## Ga3AlP4 (space group P-43m), Cr on Ga's site, an ordered alloy
r²SCAN results
local moment on the Cr atom (charge -1, in its PAW sphere): 3.14 μB
local moment on the Cr atom (charge -2, in its PAW sphere): 3.43 μB